formula & space group & system & functional & remark & result & measured \\
\hline
cassiterite (SnO2) & - & - & DFT-HSE06 & - & calculated largest eigenvalue gap in the neighborhood of the Fermi level 2.861 eV; calculated HOMO-LUMO energy gap ΔE_HL 2.861 eV & band gap = 3.5 eV (n-type electrode) \\
Ca2MgSbBi & Cmc21 & (010) surface, 8.7 Å film & DFT-HSE06 & - & calculated band-gap energy 1.0 eV & - \\
TaTi3Cu6Ga2 & Cm & - & DFT-HSE06 & - & magnetic moment per atom 0.5 μB per atom & - \\
α-Ge & - & Ru at a substitutional site (RuGe), 1 in 54 & HISS & - & calculated largest eigenvalue gap in the neighborhood of the Fermi level 1.069 eV; calculated HOMO-LUMO energy gap ΔE_HL 1.069 eV & - \\
L12 VCo3 & - & (111) surface, 10.0 Å film & vdW-DF2 & doubtful: it includes the strain energy of another functional's geometry & specific surface energy 2.1 J/m2 & - \\
BaPd2Bi3 & R-3m & - & DFT-HSE06 & - & DOS within ~0.4 eV of E_F 0.306 states/eV per atom & - \\
chalcopyrite CuGaSe2 & - & (110) surface, 7.9 Å film & DFT-r2SCAN & - & ⟨d_NN⟩ 2.361 Å; film thickness (nucleus to nucleus) 6.675 Å; minimum atomic pair distance r_min 2.308 Å & - \\
BeAg2SnS4 & I-4 & (100) surface, 14.1 Å film & MS0 & - & ionization potential (IP) 5.5 eV & - \\
MgSc3Ir2 & P4/mmm & (110) surface, 6.6 Å film & r2SCAN+SOC & doubtful: it includes the strain energy of another functional's geometry & specific surface energy 1.5 J/m2 & - \\
SrIn5 & P6/mmm & - & DFT-HSE06 & doubtful & DOS within ~0.4 eV of E_F 0.506 states/eV per atom & - \\
Mo3Ru2Ni & P-6m2 & (11-20) surface, 5.4 Å film & DFT-r2SCAN & - & work function φ 4.3 eV & - \\
Mg2MnI6 & P-31m & sheet, 2 layers & DFT-HSE06 & - & maximum site-projected spin moment 4.540 Bohr magnetons & - \\
La2Cu3Al & P63/mmc & - & DFT-PBEsol & - & DOS within ~0.4 eV of E_F 0.524 states/eV per atom; Hill-averaged shear modulus G_H 39.58 GPa; Hill-averaged Young's modulus 101.5 GPa; elastic constant C11 126.5 GPa; elastic constant C12 54.75 GPa; elastic constant C13 45.35 GPa & - \\
CoNiAg14 & Cmmm & - & PET-OMat-S (machine-learned potential) & - & formation energy per atom 0.1 eV/atom & - \\
Nb6RuIn & Pm-3 & Cu substituting for Ru, 1 in 4 & r2SCAN+SOC & - & ΔE_sub 1.6 eV & - \\
Y2CrFe & R3m & - & DFT-r2SCAN & - & lattice parameter a 3.729 Å; lattice parameter c 22.51 Å & - \\
HfS2 & - & Ti dopant on a Hf site (TiHf) in a sheet, 25% Ti & rev-vdW-DF2 & - & electron affinity (EA) 5.8 eV & - \\
PbO2 & Pnma & (100) surface, 4.1 Å film & MS-B86bl & - & electron affinity (EA) 6.6 eV & - \\
SnInS2Br & P21/m & - & MS0 & doubtful: it includes the strain energy of another functional's geometry & formation energy per atom -0.6 eV/atom & - \\
CuFeSb & - & (100)-oriented film, about 8 Å thick, with Ag for the outermost Cu & DFT-HSE06 & - & magnetic moment per atom 1.0 μB per atom & - \\
ZnBi2O6 & P-31m & - & MACE-MPA-0 (machine-learned potential) & - & volume 14 Å3/atom & - \\
Ir2O2F3 & - & (001)-oriented film, about 11 Å thick (on the ordered crystal's own axes), with Br for the outermost F & DFT-r2SCAN & - & calculated band-gap energy 0.0 eV & - \\
Cs2TaOCl5 & I4mm & - & LC-ωPBE & - & calculated largest eigenvalue gap in the neighborhood of the Fermi level 9.748 eV; calculated HOMO-LUMO energy gap ΔE_HL 9.748 eV & - \\
UPO4Cl & Cmcm & (001) surface, 3.5 Å film & PBEsol+U & - & calculated band-gap energy 2.5 eV & - \\
2H-ZnSe & - & - & DFT-r2SCAN & - & lattice parameter a 3.999 Å; lattice parameter c 6.571 Å & a = 4, c = 6.54 Å (wurtzite, 300 K) \\
ZrTi2SnSe8 & C2/m & - & DFT (LDA) & - & DOS within ~0.4 eV of E_F 0.318 states/eV per atom & - \\
magnetite (Fe3O4) & Fd-3m & - & DFT-HSE06 & - & maximum site-projected spin moment 4.017 Bohr magnetons & ordered moment = 3.7 μB (powder, for Fe, 298 K, B (octahedral) site, room temperature uncertain) \\
Al2SiS & I-42d & (110) surface, 15.7 Å film & DFT (LDA) & - & ionization potential (IP) 5.3 eV & - \\
ordered Nb2W2.5Mo0.5 & P4/mmm & - & DFT-PBEsol & without LO-TO splitting & top zone-centre optical mode 268 cm⁻¹ & - \\
Sr3Bi2O & Cmcm & (110) surface, 3.8 Å film & DFT-PBEsol & - & DOS within ~0.2 eV of E_F 1.150 states/eV per atom & - \\
MoAl4 & Cm & Ge dopant on an Al site (GeAl) (site 1 of 7), 1 in 24 & WC & doubtful: it includes the strain energy of another functional's geometry & ΔE_sub 0.2 eV & - \\
Ba2Pd4CuSn3 & P-4m2 & - & rev-vdW-DF2 & - & DOS within ~0.4 eV of E_F 0.574 states/eV per atom & - \\